First-principles data

DFT-HSE06 gives Ruddlesden–Popper NaSmTiO4 in No. 129 (remark: 4f levels left out) a calculated band-gap energy of 4.27 eV. DFT-PBE predicts that PrGa2 in No. 191 (treated as non-magnetic) has a theoretical density of 6.69 g/cm3 and a density of states at the Fermi energy of 0.45 per eV per atom. r2SCAN+U predicts that Bi3Fe5O12 garnet has a max. atomic moment of 3.97 Bohr magnetons, a magnetisation μ_0M of 0.23 T and an energy by which FM order is favored over the best competing order of -209 meV per magnetic atom. In the lab, Bi3Fe5O12 (garnet, Ia-3d) shows a saturation magnetisation of 0.12 T (reactive ion beam sputtered film on Gd3ScGa5O12). r2SCAN+U gives RbCr2F6 in No. 62 an atomic volume of 14.5 Å³/atom. r2SCAN+D3 gives Gd4TeSeS4 in P2/m a max. atomic moment of 6.96 Bohr magnetons, a magnetisation μ_0M of 0.00 T and an energy by which FM order is favored over the best competing order of -3 meV per magnetic atom. DFT-PBE predicts that Cs2CrS2 in No. 72 has a ΔE_f of -0.87 eV/atom. DFT-r2SCAN gives Mo4N3 in No. 139 (treated as non-magnetic) a ΔE_f of -0.24 eV/atom. DFT-r2SCAN predicts that HfRuRh2 in No. 152 has a theoretical density of 13.39 g/cm3, a signed distance to the hull of all other phases (positive above) of 93 meV atom⁻¹, an atomisation energy per atom of 6.46 eV/atom and a density of states at the Fermi energy of 1.14 per eV per atom. DFT-r2SCAN gives Ba2Bi in I4/mmm an avg. E_bind of interstitial F of 6.21 eV/atom, a volume expansion upon F insertion of 8.7 %, a fluorine uptake in atoms per formula unit of 1, an energy above competing phases after full F insertion of 6 meV atom⁻¹ and an average binding energy of inserted F of 6.21 eV. DFT-r2SCAN predicts that GdCu3Ga2 in Cmmm has a theoretical density of 8.63 g/cm3, a signed distance to the hull of all other phases (positive above) of -8 meV atom⁻¹, an atomisation energy per atom of 3.96 eV/atom and a density of states at the Fermi energy of 0.36 per eV per atom. r2SCAN+U gives Mg4Co2PtO8 in No. 139 an energy by which FM order is favored over the best competing order of -82 meV per magnetic atom. DFT-r2SCAN predicts that wurtzite-derived ZnSiN2 has a bulk modulus of 214 GPa. DFT-r2SCAN predicts that MgB2O4 in No. 5 has a theoretical density of 2.71 g/cm3 and an atomisation energy per atom of 6.31 eV/atom. DFT-PBE predicts that Ca3YMg4 in No. 229 (treated as non-magnetic) has a shear modulus G of 15 GPa and a Young's modulus E of 39 GPa. r2SCAN+rVV10 gives Li5PO in No. 11 a theoretical density of 1.68 g/cm3 and an atomisation energy per atom of 3.35 eV/atom. DFT-r2SCAN gives HgHfF6 in No. 148 a net magnetization of 0.00 Bohr magnetons per atom. DFT-r2SCAN gives Sr2Ag9Ga8 in No. 166 a theoretical density of 7.78 g/cm3, a signed distance to the hull of all other phases (positive above) of 85 meV atom⁻¹, an atomisation energy per atom of 2.91 eV/atom and a density of states at the Fermi energy of 0.34 per eV per atom. DFT-HSE06 predicts that β-ZnC2O4 has a calculated minimum vertical gap between the valence and conduction bands of 5.23 eV and a theoretical density of 3.34 g/cm3. DFT-r2SCAN gives YWC2 in No. 194 an atomic volume of 12.5 Å³/atom. DFT-r2SCAN gives Li2ZrTeO6 in No. 146 a ΔE_f of -2.30 eV/atom. DFT-r2SCAN predicts that Sr2As in No. 166 has an atomic volume of 45.1 Å³/atom. DFT-r2SCAN predicts that Li2CaGeO4 in No. 82 has a calculated band-gap energy of 4.41 eV. r2SCAN+U gives K2NaMoF6 in No. 225 a theoretical density of 3.36 g/cm3 and a signed distance to the hull of all other phases (positive above) of 8 meV atom⁻¹. When it is measured, the density is 3.2 g/cm³ (elpasolite, powder). vdW-DF-cx gives TiNbCl in P-3m1 a net magnetization of 0.00 Bohr magnetons per atom.